crystal; symmetry; case; theory; remark; result
GeSe2 glass; -; one N2 molecule, lowest-energy site in one cell, centered 3.3 Å from the nearest atom of the pristine glass, shortest contact N–Se 3.42 Å; r2SCAN on r2SCAN+rVV10 geometries; "not checked against measurements; a learned potential made the glass"; dissolution energy (referenced to the free gas, negative if favorable) 0.02 eV
copper dialuminide (CuAl2); I4/mcm, tetragonal; substitutional potassium impurity at the copper site; PBEsol on r2SCAN geometries; not checked against measurements; K impurity formation energy, referenced to bulk K and bulk Cu 5.37 eV
niobium disilicide (NbSi2); P6222, hexagonal; substitutional titanium impurity at the niobium site, chemical potentials bounded by the elemental phases or spontaneous vacancy formation, competing compounds not considered; r2SCAN; not checked against measurements; "solution energy of Ti under Nb-rich conditions, relative to bulk Ti -0.03 eV; solution energy of Ti under Si-rich conditions, relative to bulk Ti -1.64 eV"
platinum dialuminide (PtAl2); Fm-3m, cubic; substitutional hafnium impurity at the aluminum site; PBEsol on r2SCAN geometries; not checked against measurements; Hf impurity formation energy, referenced to bulk Hf and bulk Al 0.43 eV
tungsten mononitride (WN); Pm-3m, cubic; substitutional gallium impurity at the tungsten site, chemical potentials bounded by the elemental phases or spontaneous vacancy formation, competing compounds not considered; r2SCAN; not checked against measurements; "solution energy of Ga under W-rich conditions, relative to bulk Ga 2.72 eV; solution energy of Ga under N-rich conditions, relative to bulk Ga 1.76 eV"
single interstitial Ba atom in a-Si2N2O; -; in the 0 charge state, mean over the most stable site of each cell; r2SCAN+rVV10 on r2SCAN geometries; "not checked against measurements; a learned potential made the glass; the guest binds to a flaw of the glass in some cells"; "formation energy in the Ba-rich limit (bulk Ba reference) -2.39 eV; solution energy relative to a free Ba atom -4.59 eV"
tungsten silicide (WSi2); I4/mmm, tetragonal; substitutional antimony impurity at the silicon site; optB86b-vdW on r2SCAN geometries; "not checked against measurements; may not be converged with the cell's size"; Sb impurity formation energy, referenced to bulk Sb and bulk Si 2.59 eV
Nb4N3; I4/mmm; Ca on Nb's site, the lowest of the inequivalent sites; optB86b-vdW on r2SCAN geometries; not checked against measurements; Ca impurity formation energy, referenced to bulk Ca and bulk Nb 0.33 eV